Computed values

Crystal	Space group	System	Method	Remark	Result
Sr2ThSe4	Pbam	-	r2SCAN	-	formation energy per atom -2.22 eV/atom
orthorhombic O₄TiV	Cmmm, no. 65	-	r2SCAN+U	-	incompressibility 250 GPa
orthorhombic HgNaTi	Cmcm, no. 63	-	r2SCAN	the magnetic order is undecided	max. atomic moment 1.15 μ_B; μ_0M_s 0.00 T; magnitude of the spin polarization at the Fermi level 0.00 %; E(lowest non-FM order) − E(FM) -4 meV per magnetic atom
tetragonal AlFeMn	P4/mmm, no. 123	-	r2SCAN	-	crystal density 5.77 g/cm3; decomposition energy (negative if stable) 93 meV per atom; energy of cohesion 3.97 eV/atom; density of states at the Fermi level 0.65 per eV per atom
Pt3P4	Pc	-	r2SCAN+rVV10	-	volume 15.6 Å³ per atom
monoclinic Bi₂Ge₂MnNiO₁₂Sr₂	Cc, no. 9	-	r2SCAN	-	net magnetization 0.25 μ_B/atom
cubic AlLiRh₂	Fm3̄m, no. 225	-	r2SCAN	-	net magnetization 0.00 μ_B/atom
orthorhombic Al₃NbO₆	Cmcm, no. 63	-	r2SCAN	-	crystal density 4.50 g/cm3; decomposition energy (negative if stable) 65 meV per atom; energy of cohesion 6.49 eV/atom
Tl2Cd3Te4	P-3m1	-	r2SCAN+rVV10	-	volume 33.9 Å³ per atom
monoclinic AlB₂₃Si₅	Cm, no. 8	(010) facet	r2SCAN+rVV10	-	ionization energy 4.35 eV
rhombohedral Sc₂Te₅V	R3̄m, no. 166	-	r2SCAN+rVV10	-	formation energy per atom -0.97 eV/atom
Pb2TiO5	Ima2	-	r2SCAN+rVV10	-	calculated energy band gap 2.01 eV
weberite-type Ag₂CrF₇Ni	-	(010) facet	r2SCAN+U	-	surface energy γ 0.65 J/m²
triclinic CrCuFePtW₄	P1̄, no. 2	-	r2SCAN	-	net magnetization 0.26 μ_B/atom
rhombohedral Be₅CaP₄	R3m, no. 160	-	HSE06	-	calculated smallest direct gap 1.79 eV
monoclinic O₁₀Rh₃V₂	P2₁/c, no. 14	-	r2SCAN+rVV10	the magnetic order is undecided	max. atomic moment 0.24 μ_B; μ_0M_s 0.08 T; magnitude of the spin polarization at the Fermi level 81 %; E(lowest non-FM order) − E(FM) 0.0 meV per magnetic atom
monoclinic Cu₃MnO₄	Cc, no. 9	-	r2SCAN+U	-	net moment per magnetic atom from an unconstrained noncollinear calculation 0.00 μ_B
CoPd2ZrO6	Pmc21	-	r2SCAN+U	-	formation energy per atom -1.64 eV/atom
BaZr2O5	Cmmm	-	HSE06	-	calculated energy band gap 4.32 eV
orthorhombic NiO₄RuZn	Imm2, no. 44	-	r2SCAN+U	-	crystal density 6.42 g/cm3; decomposition energy (negative if stable) 16 meV per atom; density of states at the Fermi level 0.08 per eV per atom
Lu2VMnC3	Cm	double counting: fixed, bands: r2scan, kelvin: 600	r2SCAN+DMFT at 600 K with a fixed double counting, paramagnetic	-	gap in the paramagnetic DMFT spectral function 0.0 eV; m*/m_DFT from DMFT 1.50; γ per formula unit (DMFT) 12.2 mJ/(mol K²); largest long-lived local moment along one axis in paramagnetic DMFT 0.42 μ_B; largest instantaneous local magnetic moment along one axis from DMFT 1.92 μ_B
Rb4WS5	P21/m	start: HSE06	derived from G0W0@HSE06	-	band gap increase from HSE06 to G0W0 1.06 eV
trigonal Li₃Mn₂N₆YZr₂	P3m1, no. 156	(101̄2) facet	r2SCAN	-	surface energy γ 1.30 J/m²
monoclinic GeTe₆Y₂Zr	Cm, no. 8	-	r2SCAN+rVV10	-	crystal density 5.65 g/cm3; decomposition energy (negative if stable) 57 meV per atom; energy of cohesion 4.50 eV/atom
rhombohedral CMn₂Si	R3̄m, no. 166	-	r2SCAN	-	max. atomic moment 1.82 μ_B; μ_0M_s 0.00 T; E(lowest non-FM order) − E(FM) -161 meV per magnetic atom
monoclinic NbNiO₅Y	P2₁/c, no. 14	-	r2SCAN+U	-	max. atomic moment 1.63 μ_B; μ_0M_s 0.00 T; E(lowest non-FM order) − E(FM) -9 meV per magnetic atom
monoclinic Ni₂O₄Sr	P2₁/m, no. 11	-	r2SCAN+U	-	elastic shear modulus 55 GPa; Young's modulus 144 GPa
tetragonal Ga₂HfIn	I4/mmm, no. 139	-	r2SCAN	-	volume 18.7 Å³ per atom
NbCuSiSb	Cmcm	-	r2SCAN	-	net magnetization 0.00 μ_B/atom
Sc2VON2	Immm	-	r2SCAN	-	formation energy per atom -2.30 eV/atom
orthorhombic MgTe₄Y₂	Imma, no. 74	spin polarisation off	r2SCAN+rVV10	-	volume 31.8 Å³ per atom
monoclinic BF₆P	P2₁, no. 4	-	r2SCAN+rVV10	-	volume 14.7 Å³ per atom